Computed values

1. gaseous GeMe2F2, name: difluorodimethylgermane: PBE0-D3(BJ)//ωB97X-D3(BJ) (remark: not checked against measurements; the ion is at best metastable; a dipole-bound anion wouldn't show in this basis) adiabatic electron affinity -0.21 eV
2. gaseous Rh(NMe3), name: (trimethylamine)rhodium: ωB97M-V//ωB97X-D3(BJ) (remark: not checked against measurements; the ion is at best metastable) adiabatic electron affinity -0.02 eV
3. gaseous ZrCp(NMe2)2, name: (cyclopentadienyl)bis(dimethylamido)zirconium: PBE0-D3(BJ)//ωB97X-D3(BJ) (remark: not checked against measurements; a ground state's spin is unsure; more diffuse functions might bind the anion more; the ion is at best metastable) adiabatic electron affinity 0.00 eV, anion VDE 0.05 eV
4. gaseous Zn(CH2Ph), name: (benzyl)zinc: ωB97M-V//ωB97X-D3(BJ) (remark: not checked against measurements) adiabatic electron affinity 1.31 eV
5. gaseous AlMe2(NHMe), name: dimethyl(methylamido)aluminium: CCSD(T)//ωB97X-D3(BJ) (remark: not checked against measurements; the ion is at best metastable) adiabatic electron affinity -0.26 eV, anion VDE 0.36 eV
6. gaseous Co(OAc)2, name: bis(acetato)cobalt: B2GP-PLYP-D3(BJ)//ωB97X-D3(BJ) (remark: not checked against measurements; spin-contaminated) adiabatic EA with rearrangement of the anion 0.99 eV, vertical photodetachment energy of the anion in its rearranged form 2.18 eV
7. gaseous EtCp, name: ethylcyclopentadienyl radical: r2SCAN-D4//ωB97X-D3(BJ) (remark: this method's mean absolute error is over its lab check's limit) adiabatic electron affinity 1.57 eV
8. gaseous [LiH]2, name: lithium hydride dimer: ωB97M-V//ωB97X-D3(BJ) (remark: not checked against measurements; the ion is at best metastable) adiabatic EA with rearrangement of the anion -0.08 eV, vertical photodetachment energy of the anion in its rearranged form 0.85 eV